When GeS (alpha-SnS type, Pnma) is measured, the bulk modulus is 40.7 GPa. r²SCAN+rVV10 gives GeS (P42/n) an incompressibility of 23 GPa.

r²SCAN+U+rVV10 predicts that SrCaCuO2I2 (I4mm) has an incompressibility of 38 GPa.

r²SCAN+rVV10 predicts that La4Bi3Te (Cmmm) has an incompressibility of 55 GPa.

r²SCAN predicts that Ca2NiSi3 (C2221) has an incompressibility of 81 GPa.

r²SCAN+U predicts that MnSiAs2O6 (P21/c) has an incompressibility of 23 GPa.

r²SCAN predicts that Ti3W2N6 (Cmmm) has an incompressibility of 306 GPa.

r²SCAN+rVV10 predicts that CsLiPt8Cd2In13 (P4/nmm) has an incompressibility of 73 GPa.

r²SCAN+rVV10 gives NaAlSnP2 (R3m) an incompressibility of 47 GPa.

r²SCAN predicts that LaPt2Si2 (P4/nmm) has an incompressibility of 152 GPa.

r²SCAN predicts that CuZn14Al9V8N32 (P1) has an incompressibility of 183 GPa.

r²SCAN gives Hf2V3Si (P63/mmc) an incompressibility of 129 GPa.

r²SCAN+rVV10 predicts that VO(AsO4) (P-1) has an incompressibility of 55 GPa.

r²SCAN predicts that TcGe (P213) has an incompressibility of 209 GPa.

r²SCAN gives YHf2NbC2N2 (R-3m) an incompressibility of 245 GPa.

r²SCAN+rVV10 gives RhSbSe (P213) an incompressibility of 128 GPa.

r²SCAN predicts that HfPt2CdAs2 (I-42d) has an incompressibility of 129 GPa.

r²SCAN+rVV10 gives CsBiO3 (Fd-3m) an incompressibility of 94 GPa.

r²SCAN gives Sc3Hf5N8 (R-3m) an incompressibility of 254 GPa.

r²SCAN+U gives FeTi2O5 (Cmcm) an incompressibility of 185 GPa.

r²SCAN gives Li2CuGaAl2Ge6N12 (Pc) an incompressibility of 173 GPa.

r²SCAN predicts that MgHf2TiN4 (P-3m1) has an incompressibility of 253 GPa.

r²SCAN predicts that Ag2GaO4 (I41/amd) has an incompressibility of 77 GPa.

r²SCAN predicts that Li2GdScNb20O32 (P1) has an incompressibility of 128 GPa.

r²SCAN gives NaBiO3 (Pn-3) an incompressibility of 56 GPa.